1. hexagonal Cr₃N in P6₃22, -4.5% (0001) biaxial strain, out-of-plane dimension fixed: PET-OMat-S (machine-learned potential) energy relative to the unstrained cell 87.65 meV/atom, mean in-plane stress, positive in tension -35.82 GPa
2. orthorhombic Al₄NiRhRu₂ in Pmm2, uniaxial strain ε = -3% along [100]: optB86b-vdW energy relative to the unstrained cell 10.19 meV/atom, uniaxial stress, positive in tension -8.430 GPa
3. monoclinic ZnSeF in C2, ε_biax = +1.6% in the (001) plane: r2SCAN+D3(BJ)-ATM energy relative to the unstrained cell 1.998 meV/atom, mean in-plane stress, positive in tension 0.966 GPa
4. trigonal Pt₂Sn₃S₈Se₂ in P3m1, uniaxial strain ε = -1% along [112̄0]: r2SCAN+D3(BJ) energy relative to the unstrained cell 0.936 meV/atom, uniaxial stress, positive in tension -1.373 GPa
5. tetragonal Be₂SSe in P4̄m2, ε_biax = +1% in the (100) plane: vdW-DF3-opt2 energy relative to the unstrained cell 1.648 meV/atom, mean in-plane stress, positive in tension 1.925 GPa
6. 21R-SiC in R3m, +2.4% uniaxial strain along [1-100]: Tersoff (force field) energy relative to the unstrained cell 8.198 meV/atom, uniaxial stress, positive in tension 10.54 GPa
7. rhombohedral Zn₂Cd₃Se₂Te₃ in R3m, ε_biax = -1.5% in the (0001) plane: GGA-PBEsol energy relative to the unstrained cell 3.676 meV/atom, mean in-plane stress, positive in tension -1.365 GPa
8. cubic TiSiO₄ in F4̄3m, ε_biax = -1.5% in the (001) plane: MACE-MPA-0 (machine-learned potential) energy relative to the unstrained cell 2.424 meV/atom, mean in-plane stress, positive in tension -1.235 GPa
9. orthorhombic TeO₂ in Fdd2, uniaxial strain ε = +1% along [010]: GGA-PBEsol (remark: doubtful: it relaxed to a cell whose proportions differ from the given one's by over 8%) energy relative to the unstrained cell 0.461 meV/atom, uniaxial stress, positive in tension 1.001 GPa
10. triclinic CsSiS₃ in P1̄, +1.5% axial strain along [100] at fixed cross-section: r²SCAN energy relative to the unstrained cell 1.834 meV/atom, uniaxial stress, positive in tension 1.365 GPa
11. trigonal Ga₃InTe₂S₂ in P3m1, [11̄00]–[112̄0] shear strain: +3.38%: r2SCAN+D3(BJ) energy relative to the unstrained cell 2.885 meV/atom, shear stress 1.018 GPa
12. rhombohedral Cu₄CaP₂ in R3̄m, ε_biax = -0.5% in the (0001) plane: PET-OMAD-S (machine-learned potential) energy relative to the unstrained cell 0.579 meV/atom, mean in-plane stress, positive in tension -1.300 GPa
13. Cu2B2S3Se in C2, +2% biaxial strain in the (001) plane, other dimensions held: GGA-PBEsol energy relative to the unstrained cell 9.676 meV/atom, mean in-plane stress, positive in tension 5.153 GPa
14. AuPS2 in Pm, -1% biaxial strain in the (100) plane: vdW-DF2 energy relative to the unstrained cell 1.695 meV/atom, mean in-plane stress, positive in tension -1.037 GPa
15. D022 Ni₃Ta, -3.6% (001) biaxial strain, out-of-plane dimension fixed: PET-OMat-S (machine-learned potential) energy relative to the unstrained cell 54.38 meV/atom, mean in-plane stress, positive in tension -21.67 GPa
16. rhombohedral TlPF₆ in R3̄m, ε_biax = +0.8% in the (0001) plane: PET-OMat-S (machine-learned potential) energy relative to the unstrained cell 0.174 meV/atom, mean in-plane stress, positive in tension 0.213 GPa
17. trigonal B₂NP in P3m1, ε_biax = +2% in the (101̄0) plane: GFN1-xTB (tight binding) energy relative to the unstrained cell 12.18 meV/atom, mean in-plane stress, positive in tension 10.43 GPa
18. ZB InP, [110]–[001] shear strain: +1.2%: WC energy relative to the unstrained cell 0.495 meV/atom, shear stress 0.522 GPa
19. tetragonal SnIn₂S in I4̄2d, uniaxial strain ε = +2.25% along [110]: r²SCAN energy relative to the unstrained cell 2.525 meV/atom, uniaxial stress, positive in tension 1.149 GPa
20. tetragonal SnZnCu₂S₄ in I4̄, uniaxial strain ε = +3% along [001]: r2SCAN+SOC energy relative to the unstrained cell 3.064 meV/atom, uniaxial stress, positive in tension 1.707 GPa
21. rhombohedral NaH₃N₃C₃O₃Cl in R3m, ε_biax = -0.75% in the (0001) plane: r²SCAN energy relative to the unstrained cell 0.306 meV/atom, mean in-plane stress, positive in tension -0.480 GPa
22. AgAlSnS4 in I-4, +0.8% biaxial strain in the (001) plane: DFT-LDA energy relative to the unstrained cell 0.267 meV/atom, mean in-plane stress, positive in tension 0.270 GPa
23. trigonal Ga₃In₃P₄Sb₂ in P3m1, [112̄0]–[11̄00] shear strain: +3%: r2SCAN+rVV10 energy relative to the unstrained cell 2.715 meV/atom, shear stress 1.135 GPa
24. AgInTe2 in I-42d, +2.25% uniaxial strain along [110], other dimensions held: PET-MAD-S 1.6 (machine-learned potential) energy relative to the unstrained cell 3.512 meV/atom, uniaxial stress, positive in tension 1.438 GPa